Crystal  Space group  Theory  Result
zinc thallium tin arsenide (ZnTl₂SnAs₄)  I4̄2m  MACE-MPA-0 (machine-learned potential)  compression modulus 51 GPa
Ga₇N₃Sb₄  R3  TASK  computed electronic band gap 0.5 eV